{"compound": "TiSi2 thermal ALD with sequential Ti[N(CH3)2]4 and Si3H8 pulses on Si-terminated C54-type TiSi2(111)", "system": "doses: 10 Pa for 2 s then 100 Pa for 10 s, with 5 s purges", "method": "a mean-field microkinetic model on rev-vdW-DF2 (worse than guessing on published processes)", "remark": "this model missed its lab check; growth from the precursor alone may be false; the model has no sink for the precursor's carbon, so any that stays limits growth; saturation is unsure, as dense layers rebuild the surface; no growth of TiSi2, with solid SiC favoured; that may be false, as this functional puts deposition too far uphill; the precursor alone deposits more if its residues can form a compound", "net Si gain per ALD cycle at a substrate temperature of 300 °C [atoms/nm²]": 0.00, "net Ti gain per ALD cycle at a substrate temperature of 300 °C [atoms/nm²]": 0.00, "net Si gain per ALD cycle at a substrate temperature of 400 °C [atoms/nm²]": 0.029, "net Ti gain per ALD cycle at a substrate temperature of 400 °C [atoms/nm²]": 0.015}
{"compound": "CsCu4S3", "space_group": "P4/mmm", "system": "geometry optimized at the r²SCAN level", "method": "GGA-PBEsol", "v_F (Fermi-surface average) [×10⁵ m/s]": 2.52}
{"compound": "In-Ga-O in the amorphous phase (In:Ga at. ratio 3:1)", "system": "O atom (bonded to 1 In and 2 Ga; 3.39 Å from the defect) at an O vacancy (charge +2; the missing O was bonded to 1 In and 2 Ga; nearest metals Ga at 2.0 Å, Ga at 2.1 Å, In at 2.2 Å, Ga at 3.2 Å and In at 3.2 Å)", "method": "LAK on r2SCAN geometries", "remark": "such values missed their lab check; a learned potential made the glass", "NQCC C_Q for ¹⁷O [MHz]": 5.23}
{"compound": "Al at the Σ7 (111) twist grain boundary in fcc Cu", "system": "substituting for Cu, 0.86 solute atoms per nm²", "method": "PBEsol + Landauer transport", "remark": "the same calculation in r2SCAN missed its lab check on pure metals' clean boundaries; the solute changed the boundary's structure; may not be converged", "increase in resistance-area product over the clean boundary [fΩ m²]": -0.007, "area-normalized resistance [fΩ m²]": 0.0984, "mean electron reflectivity [%]": 9.89, "Landauer conductance per unit area [×10¹⁵ S/m²]": 1.005}
{"compound": "single substitutional Cu impurity in the surface plane of W(110)", "method": "r2SCAN+rVV10 on rescaled rev-vdW-DF2 geometries", "remark": "the same calculation in rev-vdW-DF2 missed its lab check on pure metals", "substitution energy E_sub (Cu on the W site, elemental solid reference states) [eV]": 0.51, "energy of segregation from the corresponding site 4.4 Å deep to this site (negative if favorable) [eV]": -1.11}
{"compound": "gas-phase dissociative electron attachment e⁻ + Sn(OtBu) → Sn + OtBu⁻", "method": "PBE0-D3(BJ)//ωB97X-D3(BJ)", "remark": "not checked against measurements; an atom's spin-orbit lowering may be too small", "thermodynamic energy threshold E_thr at 0 K [eV]": 1.46}
{"compound": "molecular O2 at an interstitial site in a-InGaZnO4 with a reduced density of 4.75 g/cm³", "system": "at a site next to a void, relaxing in charge state 0 to triplet O2 with one O not bonded to any metal and the other bonded to Zn at 2.45 Å, Fermi level at the CBM, relative to O2 gas", "method": "DD-PBE0", "remark": "a learned potential made the glass; not checked against measurements, and a related check on crystals missed; without dispersion; one site in one model; includes a lasting rearrangement of the glass", "ΔE_f (charge -1) [eV]": -1.25, "ΔE_f (charge -2) [eV]": -1.79}
{"compound": "perovskite compound CaTiO3", "system": "(111) film clamped to the lattice of SrRuO3, space group Pc, pseudocubic axes a ≤ b ≤ c", "method": "GGA-PBEsol", "remark": "the same calculation in PBEsol on the r2SCAN+rVV10 structure missed its lab check", "ion-clamped dielectric constant in the a direction": 6.05, "ε_∞ along b": 6.05, "optical-frequency dielectric constant for E ∥ c": 5.83}
{"compound": "monoclinic HfO2", "system": "Si-for-Hf substitution (Si_Hf), total magnetic moment 0 μB for q = 0 and 1 μB for q = -1, metastable configuration at q = 0", "method": "HSE", "remark": "other motions may carry the capture; one vibration describes it poorly; the host also self-traps holes; from an extrapolated curve; such barriers missed their lab check, and real ones can be far lower", "activation barrier for capture of a hole at charge -1, Marcus model [eV]": 0.74}
{"compound": "wurtzite GaN", "space_group": "P63mc", "system": "Al on Ga's site next to interstitial N, charge +1, spin 1, about Cs symmetry, nucleus: Ga with 4 N at 1.90 to 1.98 Å, 2.68 Å from the atom with the most spin", "method": "DD-PBE0 on HSE06 geometries", "remark": "the isotropic part lacks core polarization", "⁶⁹Ga isotropic hyperfine coupling [MHz]": 46.9, "axial hyperfine coupling constant b of ⁶⁹Ga (with A∥ = a + 2b) [MHz]": 11.4}
{"compound": "gaseous W(PF3)2", "system": "name: bis(trifluorophosphine)tungsten", "method": "ωB97M-V//ωB97X-D3(BJ)", "W 5d AO contribution to the ionized MO (vertical ionization) [%]": 76, "P 3p AO contribution to the ionized MO (vertical ionization) [%]": 12, "F 2p AO contribution to the ionized MO (vertical ionization) [%]": 6, "proportion of the orbital losing an electron on vertical ionization that is not described by the free atoms' occupied shells [%]": 4, "root-mean-square (RMS) radius of the orbital from which the electron is removed in vertical ionization [Å]": 1.6}
{"compound": "bare Ru(0001) slab", "system": "bis(acetylacetonato)dicarbonylruthenium adsorbed on a full inhibitor layer of aniline (bound by aniline → C6H6N* + ½ H2; 1.9 per nm²), less one molecule per cell,, A = 1.57 nm², P = 10 Pa", "method": "transition-state theory on r2SCAN+rVV10", "remark": "not checked against measurements; with estimated vibrations", "log10 of the fractional coverage of physisorbed or chemisorbed intact molecules in equilibrium with the gas at 250 °C, not counting reactions": 0.0}
{"compound": "In-Ga-O in the amorphous phase (In:Ga at. ratio 1:2)", "system": "O atom (bonded to 2 In and 1 Ga; 3.14 Å from the defect) at an O vacancy (charge +2; the missing O was bonded to 1 In and 2 Ga; nearest metals In at 1.9 Å, Ga at 2.0 Å, Ga at 2.1 Å, In at 3.3 Å and In at 3.4 Å)", "method": "r²SCAN", "remark": "not checked against measurements; a learned potential made the glass; includes a lasting rearrangement of the glass; without the cell's charged background, about 0.2 eV higher per unit of positive charge; with the core hole its sign may differ", "initial-state O 1s core-level shift (CLS) from the mean O binding energy in the defect-free film [eV]": 0.25, "initial-state contribution to the O 1s binding energy shift, referenced to the same atom with no defect present [eV]": 0.24}
{"compound": "gas-phase reaction BCl2(O2CH) → BHCl2 + CO2", "method": "PBE0-D3(BJ)", "remark": "not checked against measurements", "enthalpy of activation at 298 K (one step) [kJ mol⁻¹]": 153.8, "molar entropy of activation for one step at 298 K and 1 bar [J/(mol K)]": -18}
{"compound": "a-SiO2 with 4.1 OH/nm²", "system": "etch step (*O)SiF3 + HF(g) + HF(g) → *OH + HF(g) + SiF4(g) (HF breaking the last Si-O back bond, with a second HF as the proton's relay; once the site has reacted with 2 HF), site with one Si atom initially bonded to three F (1.56, 1.57, 1.57 Å) and one O (1.60 Å), 1.45 nm² surface cell", "method": "ωB97M-V//r2SCAN+rVV10 with a CCSD(T) cluster correction", "remark": "not checked against measurements; one patch of a glass that a learned potential made; one site of one small amorphous model; the surface is metastable, as it has a lower form", "total co-adsorption energy of the two molecules in the initial state, negative for binding [eV]": -0.86, "reaction energy ΔE = E(separated products) − E(separated reactants) [eV]": 0.00, "ΔE_rxn (separated reactants → adsorbed products, before desorption) [eV]": -0.72}
{"compound": "a free-standing (100) film of 6 cation layers cut from brookite (Pbca) TiO2", "system": "indexed on a 9.2 × 5.4 × 5.1 Å cell, with 1 × (O added as a peroxide) on each face per 28 Å² cell", "method": "r2SCAN on r2SCAN+rVV10 geometries", "remark": "not checked against measurements", "specific surface energy (mean of both faces, relative to the crystal and free O2 at 0 K) [J m-2]": 1.44, "oxygen adsorption energy E_ads per adatom in the peroxo configuration, with respect to the clean film and O2 (exothermic if negative) [eV]": 0.491, "absolute difference in E_vac between the top and bottom surfaces [eV]": 0.01}